{"formula": "NaCl-type BaS", "case": "(1 1 0) surface, 11.4 Å slab", "xc": "PET-MAD-S 1.6 (machine-learned potential)", "surface energy σ [J/m²]": 0.77}
{"formula": "B2C2Y", "sg": "C2/m, No. 12", "case": "Cl atom occupying a B lattice site, sublattice concentration 1/12", "xc": "DFT-PBE", "substitutional energy [eV]": 5.23}
{"formula": "GeHfO4", "sg": "Cmmm, No. 65", "case": "(1 0 0) surface, 9.8 Å slab", "xc": "HSE06@PBE", "calculated Eg^dir [eV]": 2.186}
{"formula": "KLi2NaSe2", "sg": "P4mm, No. 99", "case": "Sb atom occupying a Se lattice site (site 1 of 2), sublattice concentration 1/8", "xc": "r²SCAN+D3(BJ)", "total spin magnetic moment of the cell [μB]": 1, "largest single-site spin moment (m_max) [μB]": 0.271}
{"formula": "InAl2P2As", "sg": "P3m1", "case": "(11-20) surface, 4.0 Å film", "xc": "DFT-PBE", "E_vac − E_VBM [eV]": 5.89}
{"formula": "Mo4S4SeTe3", "sg": "P3m1, No. 156", "xc": "MS2", "DOS within ~0.4 eV of EF [states/eV per atom]": 0.076}
{"formula": "Cd2SSe", "sg": "R-3m", "case": "As substituting for S, 12.5% As", "xc": "PW91", "remark": "doubtful: the average over energy may be far from the value at the Fermi level itself, and can even change the other way", "DOS within ~0.4 eV of EF [states/eV per atom]": 0.183}
{"formula": "Co4Pd3", "case": "film with its surfaces parallel to the (100) planes, thickness ≈ 10 Å, indexed as {211} in the underlying cubic cell, Ni substituted for the outermost Pd", "xc": "DFT-PBEsol", "work function φ [eV]": 4.66}
{"formula": "MoN2Nb", "sg": "P-6m2, No. 187", "case": "W atom occupying a Mo lattice site, sublattice concentration 1/9", "xc": "r²SCAN+rVV10", "DOS within ~0.4 eV of EF [states/eV per atom]": 0.549}
{"formula": "Co2Si2VW", "sg": "Pmc2_1, No. 26", "xc": "PET-OMat-S (machine-learned potential)", "remark": "without LO-TO splitting", "ω_max(Γ) [cm⁻¹]": 457}
{"formula": "1T-PtSe2", "sg": "P-3m1, No. 164", "case": "freestanding sheet, 2 layers thick", "xc": "DFT (LDA)", "CBM depth below vacuum [eV]": 4.84}
{"formula": "AlN2Sc", "sg": "P3m1, No. 156", "case": "(11-20) surface, 8.3 Å slab", "xc": "DFT-PBEsol", "E_vac − E_VBM [eV]": 4.34}